Q: What does r2SCAN+rVV10 give for the Im-3m niobium(100)/Fm-3m strontium oxide (100) interface?
A: The shortest distance across is 2.23 Å and the interface dipole is 3.10 eV.

Q: What does r2SCAN+rVV10 with HSE06 band edges give for a P-3m1 magnesium bromide (0001)/I4/mmm Cs2HgO2(101) heterostructure?
A: The valence offset (film less substrate) is -3.85 eV and the conduction offset (film less substrate) is -1.80 eV.

Q: What does r2SCAN+rVV10 with HSE06 band edges give for the P63/mmc cobalt(0001)/Fm-3m lithium antimonide (111) interface (remark: this method failed a lab check: a barrier's change between two metals on one substrate)?
A: The electron barrier is 0.427 eV and the hole barrier is 0.602 eV.

Task: estimate the r2SCAN+rVV10 with HSE06 band edges result for a Fm-3m sodium iodide (110)/F-43m ScAuSn(110) heterostructure, fit 2.
Answer: valence offset (film less substrate) -3.42 eV and conduction offset (film less substrate) 0.897 eV

Task: estimate the DFT-r2SCAN result for a dysprosium contact to AlGaSb2(001).
Answer: interface energy -2.56 J/m²

Q: What does r2SCAN+rVV10 with HSE06 band edges give for P-3m1 MgI2(0001) on Cmc21 HfGeTe4(010)?
A: The valence offset (film less substrate) is -2.08 eV and the conduction offset (film less substrate) is 1.41 eV.

Q: What does HSE06 + spin-orbit coupling give for CdSe0.125Te0.875/Cd0.0625Mg0.9375Te on MgTe(110)?
A: The electron barrier from the first layer into the second is 1.04 eV, the hole barrier from the first layer into the second is 0.628 eV, the computed first layer's gap is 1.17 eV and the computed second layer's gap is 2.84 eV.

Task: estimate the r2SCAN with HSE06 band edges result for the tungsten–a-Al2O3 interface (remark: a learned potential made the glass; doubtful).
Answer: hole barrier 4.34 eV

Q: What does DFT-r2SCAN give for a (211)-oriented surface of Hf10NiSnSb4 (I422) (non-spin-polarized)?
A: The surface energy is 1.6 J/m2.

Task: estimate the DFT-r2SCAN result for the Au3Pt–a-Al2O3 interface (remark: a learned potential made the glass).
Answer: work function of the parted electrode 5.32 eV and unrelaxed work of separation 0.669 J/m²

Q: What does r2SCAN+rVV10 with HSE06 band edges give for C2/m TaAs2(100) on R-3m B6As(10-11) (remark: this method failed a lab check: a barrier's change between two metals on one substrate)?
A: The electron barrier is 1.29 eV and the hole barrier is 2.11 eV.

Task: estimate the r2SCAN+rVV10 result for P4/nmm ZrS(001) on F-43m ZnS(100) (remark: this method failed a lab check: work of separation).
Answer: work of separation 0.438 J/m²

Task: estimate the r2SCAN+rVV10 with HSE06 band edges result for Fm-3m Ir(100) on C2/m Ga2O3(100) (remark: this method failed a lab check: a barrier's change between two metals on one substrate).
Answer: electron barrier 0.779 eV and hole barrier 3.39 eV
Experimentally, Ir on Ga2O3 (β) has a Schottky barrier for electrons of 1.29 eV (n-type, e-beam evaporated contact, ideality factor 1.45, I-V).

Q: What does r2SCAN+rVV10 with HSE06 band edges give for a F-43m copper(I) bromide (110)/F-43m zinc sulfide (110) heterostructure?
A: The valence offset (film less substrate) is 0.968 eV and the conduction offset (film less substrate) is -0.249 eV.

Q: What does DFT-r2SCAN give for SrLa4AcGa5HfO18 (P3)?
A: The magnetic moment is 0.0 μB/atom.

Q: What does r2SCAN+rVV10 give for the P42/mnm tin dioxide (100)/P42/nmc zirconia(001) interface?
A: The work of separation is 1.94 J/m², the shortest distance across is 2.00 Å and the interface dipole is 0.675 eV.

Task: estimate the DFT-r2SCAN result for a (001)-oriented surface of Zr3P (I-4).
Answer: surface energy 1.9 J/m2

Q: What does DFT-r2SCAN give for AlV3O9 (C2/c)?
A: The bulk modulus is 50 GPa.

Q: What does r2SCAN+rVV10 with HSE06 band edges give for a P-3m1 magnesium bromide (0001)/F-43m cadmium telluride (100) heterostructure, fit 2?
A: The valence offset (film less substrate) is -2.88 eV and the conduction offset (film less substrate) is 1.29 eV.

Q: What does r2SCAN+rVV10 with HSE06 band edges give for the P213 cobalt monosilicide (100)/Fm-3m magnesium oxide (100) interface, fit 2 (remark: this method failed a lab check: a barrier's change between two metals on one substrate)?
A: The electron barrier is 2.50 eV and the hole barrier is 4.19 eV.

Q: What does r2SCAN+rVV10 give for Ba(110) on TiC(001) (rock salt structure)?
A: The work of separation is 1.46 J/m², the work of adhesion (at most twice the metal's surface energy) is 0.798 J/m², the contact angle is 0 degrees and the spacing is 2.66 Å.

Q: What does DFT-r2SCAN give for Zr2Ta2GaB6 (Cmmm)?
A: The volume is 11 Å³/atom.

Task: estimate the r2SCAN with hybrid band edges result for the a-P0.5Zr0.5O1.37N0.59/4H-SiC insulator-semiconductor interface (remark: a learned potential made the glass; this method failed a lab check: barrier for electrons).
Answer: electron barrier 1.05 eV

Q: What does DFT-r2SCAN give for Si2H2Se3 (P61)?
A: The computed band gap is 3.3 eV.

Task: estimate the r2SCAN+rVV10 result for the Fm-3m cadmium oxide (100)/P2/c scandium niobate (11-1) interface.
Answer: work of separation 1.33 J/m², shortest distance across 2.10 Å and interface dipole -2.14 eV

Q: What does r2SCAN+rVV10 give for the P42/mnm tin dioxide (101)/C2/c tantalum pentoxide (100) interface?
A: The work of separation is 3.20 J/m², the shortest distance across is 2.08 Å and the interface dipole is -0.230 eV.

Q: What does DFT-r2SCAN give for PbHf2O6 (P42/mnm)?
A: The shear modulus is 86 GPa and the Young's modulus is 226 GPa.

Q: What does r2SCAN+rVV10 with HSE06 band edges give for a Fm-3m sodium bromide (110)/Pnnm ruthenium diarsenide (010) heterostructure?
A: The valence offset (film less substrate) is -2.17 eV and the conduction offset (film less substrate) is 2.17 eV.

Task: estimate the r2SCAN+rVV10 result for the P-3m1 hafnium disulfide (0001)/I41/amd tantalum borate (100) interface.
Answer: work of separation 0.325 J/m², shortest distance across 2.99 Å and interface dipole -0.0172 eV

Task: estimate the r2SCAN+rVV10 result for the Fm-3m lead fluoride (110)/P63/mmc silver aluminate (10-10) interface.
Answer: work of separation 0.697 J/m², shortest distance across 1.87 Å and interface dipole -1.58 eV

Task: estimate the r2SCAN+rVV10 with HSE06 band edges result for a F-43m gallium antimonide (110)/P63/mmc molybdenum ditelluride (0001) heterostructure.
Answer: valence offset (film less substrate) 0.518 eV and conduction offset (film less substrate) -0.0764 eV

Task: estimate the r2SCAN+rVV10 result for titanium aluminide (101)/rhombohedral trifluoride-structured aluminum fluoride (11−20) (remark: this method failed a lab check: a work of adhesion's change between two substrates).
Answer: work of separation 0.800 J/m², work of adhesion (at most twice the metal's surface energy) 0.804 J/m² and contact angle 127 degrees